crystal, symmetry, case, functional, density of states N(E) averaged over approximately E_F ± 0.2 eV [states/eV per atom]
trigonal CuCdGaO3, P3m1, under an applied pressure of 8 GPa, r²SCAN+rVV10, 0.658